m-ZrO₂, nitrogen–fluorine complex (N_O–Fᵢ) / HSE06 (remark: N_O–F_i can rearrange into a lower defect; F_i can rearrange into a lower defect) / E_b (E_F at midgap, isolated defects minus complex): -0.10 eV / E_b (E_F at the CBM, isolated defects minus complex): -0.10 eV
GaAlTe3 (Cc), Te vacancy, site 4a at 0.4 0.08 0.65 / r2SCAN+rVV10 with HSE06 band edges (remark: further charges may be stable) / number of unpaired electrons in the 0 charge state: 0.00 / number of unpaired electrons in the -1 charge state: 1
Nd₃Si₂S₈Br (C2/c, monoclinic), (2 0 1̄) facet, S-terminated, with S, S and S beneath / r2SCAN (remark: 4f levels left out) / E_SS − E_V (filled surface states): 0.12 eV / scalar surface stress ½ Tr f (positive if tensile): 0.9 N/m
Sb2F13 (P-1), (012) surface, ending in Sb over F / r2SCAN+rVV10 (remark: The work function lies outside the usual range, so it may be wrong) / workfunction: 10.44 eV
Ba3ZnNb2O9 (P-3m1), Zn vacancy / r2SCAN with HSE06 band edges / number of unpaired electrons in the +4 charge state: 0.00 / number of unpaired electrons in the +3 charge state: 1 / number of unpaired electrons in the +2 charge state: 0.00 / number of unpaired electrons in the -2 charge state: 0.00
GaAgTe₂ (I4̄2d, tetragonal), (0 0 1) facet, terminated by a half layer of Te, with AgGa beneath, from the bulk band edges / r2SCAN+rVV10 / electron affinity: 4.00 eV
rhombohedral Al4C3 (R-3m), interstitial H, in the growth that favours it most / r2SCAN with HSE06 band edges / midgap formation energy: 1.35 eV
TiAgLaO₄ (P4/nmm, tetragonal), (1 0 0) facet, TiAgLaO4-terminated, with TiAgLaO4 beneath, from the bulk band edges / r2SCAN / ionisation energy: 5.44 eV